Calculated properties

| Crystal | Space group | Functional | Result |
|---|---|---|---|
| BaVO(H₂PO₄)(PO₄)·H₂O | P2₁/c, No. 14 | r²SCAN+U | phosphorus 3p occupation number per atom 1.1; DOS-weighted average of E − E_VBM over occupied P 3p states -6.56 eV; oxygen 2p occupation number per atom 5.0; DOS-weighted average of E − E_VBM over occupied O 2p states -4.28 eV |
| TlMnSeF₂ | P4/mmm, No. 123 | r2SCAN meta-GGA | thallium 6s occupation number per atom 1.7; occupied Tl 6s band center relative to the Fermi level -5.38 eV; thallium 6p occupation number per atom 0.8; occupied Tl 6p band center relative to the Fermi level -3.50 eV; manganese 3d occupation number per atom 5.1; occupied Mn 3d band center relative to the Fermi level -2.69 eV |
| Tl3Bi3TiSe8 | R-3m | r²SCAN+rVV10 | thallium 6s occupation number per atom 1.9; DOS-weighted average of E − E_VBM over occupied Tl 6s states -4.67 eV; thallium 6p occupation number per atom 1.0; bismuth 6s occupation number per atom 2.0; DOS-weighted average of E − E_VBM over occupied Bi 6s states -10.39 eV; bismuth 6p occupation number per atom 2.3 |
| Ag₁₂Zn₃Ga intermetallic | P4/mmm, No. 123 | r2SCAN meta-GGA | silver 4d occupation number per atom 9.9; occupied Ag 4d band center relative to the Fermi level -5.10 eV; zinc 3d occupation number per atom 10; occupied Zn 3d band center relative to the Fermi level -7.74 eV; gallium 4s occupation number per atom 1.5; occupied Ga 4s band center relative to the Fermi level -6.39 eV |
| K₃Rh(C₂O₄)₂Cl₂·4H₂O | C2/m, No. 12 | r2SCAN meta-GGA | carbon 2p occupation number per atom 1.9; DOS-weighted average of E − E_VBM over occupied C 2p states -6.91 eV; oxygen 2p occupation number per atom 4.8; DOS-weighted average of E − E_VBM over occupied O 2p states -4.06 eV; chlorine 3p occupation number per atom 5.5; DOS-weighted average of E − E_VBM over occupied Cl 3p states -2.41 eV |
| yttrium gallium telluride Y₅GaTe₄ | I4/m, No. 87 | r²SCAN+rVV10 | tellurium 5s occupation number per atom 1.6; occupied Te 5s band center relative to the Fermi level -12.71 eV; tellurium 5p occupation number per atom 4.5; occupied Te 5p band center relative to the Fermi level -4.36 eV |
| barium palladium germanide Ba₂PdGe₃ | Fmmm, No. 69 | r2SCAN meta-GGA | germanium 4p occupation number per atom 3.2; occupied Ge 4p band center relative to the Fermi level -2.34 eV |
| La4C7 | P21/c | r2SCAN meta-GGA | lanthanum 5d occupation number per atom 1.7; DOS-weighted average of E − E_VBM over occupied La 5d states -2.61 eV; lanthanum 4f occupation number per atom 0.2; DOS-weighted average of E − E_VBM over occupied La 4f states -1.50 eV; carbon 2p occupation number per atom 3.2; DOS-weighted average of E − E_VBM over occupied C 2p states -3.79 eV |
| perovskite CaRhO3 | Pnma | r2SCAN meta-GGA | rhodium 4d occupation number per atom 7.0; occupied Rh 4d band center relative to the Fermi level -3.46 eV; oxygen 2p occupation number per atom 5.0; occupied O 2p band center relative to the Fermi level -3.50 eV |
| rubidium silver manganese telluride RbAgMnTe₂ | Cmme, No. 67 | r²SCAN+rVV10 | tellurium 5s occupation number per atom 1.8; DOS-weighted average of E − E_VBM over occupied Te 5s states -10.55 eV; tellurium 5p occupation number per atom 5.0; DOS-weighted average of E − E_VBM over occupied Te 5p states -1.95 eV |
| yttrium platinum germanide YPtGe₂ | Cmcm, No. 63 | r2SCAN meta-GGA | yttrium 4d occupation number per atom 2.0; occupied Y 4d band center relative to the Fermi level -2.79 eV; platinum 5d occupation number per atom 8.9; occupied Pt 5d band center relative to the Fermi level -4.36 eV; germanium 4s occupation number per atom 1.4; occupied Ge 4s band center relative to the Fermi level -9.25 eV |
| MnNiAs2 | Pmn21 | r2SCAN meta-GGA | manganese 3d occupation number per atom 5.6; occupied Mn 3d band center relative to the Fermi level -3.29 eV; nickel 3d occupation number per atom 8.8; occupied Ni 3d band center relative to the Fermi level -2.30 eV; arsenic 4s occupation number per atom 1.7; occupied As 4s band center relative to the Fermi level -11.65 eV |
| Pr₂NiGa₁₂ intermetallic | P4/nbm, No. 125 | r2SCAN meta-GGA | praseodymium 5d occupation number per atom 2.3; occupied Pr 5d band center relative to the Fermi level -2.74 eV; nickel 3d occupation number per atom 8.9; occupied Ni 3d band center relative to the Fermi level -2.35 eV; gallium 4s occupation number per atom 1.0; occupied Ga 4s band center relative to the Fermi level -6.72 eV |
| thallium copper cadmium bromide Tl₂CuCdBr₅ | Cmc2₁, No. 36 | r²SCAN+rVV10 | thallium 6s occupation number per atom 2.0; DOS-weighted average of E − E_VBM over occupied Tl 6s states -4.70 eV; thallium 6p occupation number per atom 0.9; copper 3d occupation number per atom 9.9; DOS-weighted average of E − E_VBM over occupied Cu 3d states -0.82 eV; cadmium 4d occupation number per atom 10 |
| Sr2Pd4Sn3 | Cmce | r2SCAN meta-GGA | palladium 4d occupation number per atom 9.4; occupied Pd 4d band center relative to the Fermi level -3.09 eV; tin 5s occupation number per atom 1.5; occupied Sn 5s band center relative to the Fermi level -7.51 eV; tin 5p occupation number per atom 3.0; occupied Sn 5p band center relative to the Fermi level -2.86 eV |
| LiBF₄·H₂O | Pnna, No. 52 | r2SCAN meta-GGA | hydrogen 1s occupation number per atom 0.3; DOS-weighted average of E − E_VBM over occupied H 1s states -5.31 eV; boron 2p occupation number per atom 0.8; DOS-weighted average of E − E_VBM over occupied B 2p states -4.97 eV; oxygen 2p occupation number per atom 5.0; DOS-weighted average of E − E_VBM over occupied O 2p states -2.24 eV |
| SrGa2(P2O7)2 | P-1 | r2SCAN meta-GGA | oxygen 2p occupation number per atom 5.0; DOS-weighted average of E − E_VBM over occupied O 2p states -2.78 eV |
| VRe | Pm-3m | r2SCAN meta-GGA | vanadium 3d occupation number per atom 3.9; occupied V 3d band center relative to the Fermi level -2.60 eV; rhenium 5d occupation number per atom 6.0; occupied Re 5d band center relative to the Fermi level -3.10 eV |
| lithium gold iodide LiAuI₃ | P1̄, No. 2 | r²SCAN+rVV10 | gold 5d occupation number per atom 9.6; DOS-weighted average of E − E_VBM over occupied Au 5d states -3.35 eV; iodine 5p occupation number per atom 5.3; DOS-weighted average of E − E_VBM over occupied I 5p states -2.05 eV |
| La3Cu2Si4 | C2/m | r2SCAN meta-GGA | silicon 3p occupation number per atom 3.0; occupied Si 3p band center relative to the Fermi level -2.70 eV |
| barium bismuth oxide Ba₅Bi₃O₁₁ | Amm2, No. 38 | r2SCAN meta-GGA | oxygen 2p occupation number per atom 5.1; occupied O 2p band center relative to the Fermi level -3.42 eV |
| VCoRuZn intermetallic | F4̄3m, No. 216 | r2SCAN meta-GGA | zinc 3d occupation number per atom 9.9; occupied Zn 3d band center relative to the Fermi level -7.21 eV |
| BaAuGa₂Sn intermetallic | Imm2, No. 44 | r2SCAN meta-GGA | gallium 4p occupation number per atom 2.3; occupied Ga 4p band center relative to the Fermi level -3.00 eV; tin 5s occupation number per atom 1.4; occupied Sn 5s band center relative to the Fermi level -7.28 eV; tin 5p occupation number per atom 2.9; occupied Sn 5p band center relative to the Fermi level -3.03 eV |
| Sc₂Ni₂In intermetallic | Cmmm, No. 65 | r2SCAN meta-GGA | scandium 3d occupation number per atom 1.9; occupied Sc 3d band center relative to the Fermi level -2.12 eV; nickel 3d occupation number per atom 8.9; occupied Ni 3d band center relative to the Fermi level -2.07 eV; indium 5s occupation number per atom 1.2; occupied In 5s band center relative to the Fermi level -5.83 eV |